Simulation summary

VCd₃ (No. 139), in the unit cell of VAl₃ by WC -> average DOS within approximately ±0.2 eV of the Fermi level 0.857 states/eV per atom, Fermi-surface average of v_F 2.834 10⁵ m/s, electron spin polarization in an energy window around E_F 4.97 %, largest on-site spin moment 1.810 μ_B
AlB2-type NbB2 (P6/mmm), at 2 GPa by LDA (VWN)+SOC -> average DOS within approximately ±0.2 eV of the Fermi level 0.340 states/eV per atom, Fermi-surface average of v_F 8.251 10⁵ m/s